Simulation summary

the reaction Mo((CH3)3CN)* + O* → Mo(CH3C(CH2)(CH3)N)* + OH* on Mo(321) | rev-vdW-DF2 (remark: this method missed its lab check) | activation barrier from the separately adsorbed reactants: 1.68 eV
RhCl(PF3)2 + B → Rh(PF3)2 + BCl reaction with all species adsorbed on Rh(211) | rev-vdW-DF2 (remark: this method missed its lab check; a bond is so stretched that an adsorbate may be little more than its pieces; the barrier may be far too high, as the path may not begin at the reactant's lowest pose; the path may not begin at the reactant's pose) | activation barrier from the separately adsorbed reactants: 1.43 eV